First-principles data

[PBEsol ΔSCF on r2SCAN+rVV10 geometries] O(2×1)/Mo(110) with threefold-hollow adsorption at θ_O = 0.5, surface Mo atom (bonded to 2 O and 10 Mo, and to F of the adsorbate; 1.1 Å below the adsorbate-free surface's top heavy atom; one of 2 alike) beside reacted XeF2 (split into Xe (with no bond to the surface) and 2 × F (on Mo)), areal coverage of 0.89 per square nanometer (remark: its lab check passed, but had no case like this; other products may be lower): Fermi-referenced Mo 3d5/2 XPS binding energy calibrated to a single measured peak = 228.34 eV, Mo 3d5/2 core-level shift with respect to the substrate line = 0.44 eV